Simulation summary

## α-Eu2GeS4
r2SCAN and HSE06 results
remark: signs depend on the cell's orientation
piezoelectric modulus e14: 0.01 C/m²
piezoelectric modulus e16: -0.06 C/m²
piezoelectric modulus e21: -0.05 C/m²
piezoelectric modulus e22: -0.69 C/m²
piezoelectric modulus e23: 0.05 C/m²
piezoelectric modulus e25: 0.01 C/m²

## monoclinic Fe1 S6 Ta2 (Cm)
r2SCAN+rVV10 and r2SCAN results
remark: signs depend on the cell's orientation
piezoelectric modulus e11: 0.58 C/m²
piezoelectric modulus e12: -0.57 C/m²
piezoelectric modulus e13: 0.03 C/m²
piezoelectric modulus e15: 0.00 C/m²
piezoelectric modulus e24: -0.02 C/m²
piezoelectric modulus e26: -0.59 C/m²

## GeAsP (C2)
r2SCAN+rVV10 and r2SCAN results
remark: signs depend on the cell's orientation
piezoelectric modulus e14: 0.01 C/m²
piezoelectric modulus e16: 0.03 C/m²
piezoelectric modulus e21: 0.03 C/m²
piezoelectric modulus e22: -0.11 C/m²
piezoelectric modulus e23: 0.01 C/m²
piezoelectric modulus e25: -0.01 C/m²

## monoclinic As1 Be2 P3 Si2 (C2)
r²SCAN results
remark: signs depend on the cell's orientation
piezoelectric modulus e14: -0.09 C/m²
piezoelectric modulus e16: 0.14 C/m²
piezoelectric modulus e21: 0.17 C/m²
piezoelectric modulus e22: 0.03 C/m²
piezoelectric modulus e23: -0.11 C/m²
piezoelectric modulus e25: -0.11 C/m²

## orthorhombic Nb1 O4 Sc1 (Pnc2)
r²SCAN results
remark: signs depend on the cell's orientation
piezoelectric modulus e15: 0.31 C/m²
piezoelectric modulus e24: 2.33 C/m²
piezoelectric modulus e31: 0.54 C/m²
piezoelectric modulus e32: 0.95 C/m²
piezoelectric modulus e33: 1.27 C/m²

## CaPtTeO6 (P312)
r²SCAN results
remark: signs depend on the cell's orientation
piezoelectric modulus e14: -0.04 C/m²
piezoelectric modulus e22: -0.22 C/m²

## InGe2NbO8 (I-4m2)
r²SCAN results
remark: signs depend on the cell's orientation
piezoelectric modulus e15: -1.12 C/m²
piezoelectric modulus e31: -0.13 C/m²

## tetragonal Ag2 Al1 B1 O4 (I-4)
r²SCAN results
remark: signs depend on the cell's orientation
piezoelectric modulus e14: 0.27 C/m²
piezoelectric modulus e15: -0.31 C/m²
piezoelectric modulus e31: -0.60 C/m²
piezoelectric modulus e36: 0.02 C/m²

## orthorhombic Al1 Ca2 Sc1 Se5 (Cmc21)
r²SCAN results
remark: signs depend on the cell's orientation
piezoelectric modulus e15: 0.30 C/m²
piezoelectric modulus e24: 0.13 C/m²
piezoelectric modulus e31: 0.42 C/m²
piezoelectric modulus e32: 0.17 C/m²
piezoelectric modulus e33: 0.85 C/m²

## monoclinic Se4 Sn2 Zn1 (C2)
r2SCAN+rVV10 and r2SCAN results
remark: signs depend on the cell's orientation
piezoelectric modulus e34: -0.06 C/m²
piezoelectric modulus e36: 0.22 C/m²

## tetragonal Ba1 Mn1 O4 Sr1 (I4mm)
r2SCAN+U and HSE06 results
remark: signs depend on the cell's orientation
piezoelectric modulus e15: -0.02 C/m²
piezoelectric modulus e31: -0.10 C/m²
piezoelectric modulus e33: -0.93 C/m²

## Mg3MoO6 (R3)
r²SCAN results
remark: signs depend on the cell's orientation
piezoelectric modulus e11: -0.35 C/m²
piezoelectric modulus e14: 0.39 C/m²
piezoelectric modulus e15: 1.09 C/m²
piezoelectric modulus e22: 0.38 C/m²
piezoelectric modulus e31: 0.69 C/m²
piezoelectric modulus e33: 0.97 C/m²

## hexagonal Cu1 Ho3 S7 Si1 (P63)
r²SCAN results
remark: signs depend on the cell's orientation
piezoelectric modulus e14: -0.08 C/m²
piezoelectric modulus e15: -0.31 C/m²
piezoelectric modulus e31: -0.42 C/m²
piezoelectric modulus e33: 1.65 C/m²

## tetragonal Gd2 Mo1 O6 (I-42m)
r2SCAN and HSE06 results
remark: signs depend on the cell's orientation
piezoelectric modulus e14: -0.76 C/m²
piezoelectric modulus e36: -0.19 C/m²

## triclinic As2 Pt1 Si3 (P1)
r²SCAN results
remark: signs depend on the cell's orientation
piezoelectric modulus e11: 0.06 C/m²
piezoelectric modulus e12: -0.06 C/m²
piezoelectric modulus e13: 0.02 C/m²
piezoelectric modulus e14: 0.00 C/m²
piezoelectric modulus e15: 0.06 C/m²
piezoelectric modulus e16: -0.19 C/m²

## monoclinic K3 Li1 Na2 O6 Te1 (Cc)
r²SCAN results
remark: signs depend on the cell's orientation
piezoelectric modulus e31: 0.15 C/m²
piezoelectric modulus e32: -0.33 C/m²
piezoelectric modulus e33: 0.70 C/m²
piezoelectric modulus e35: -0.15 C/m²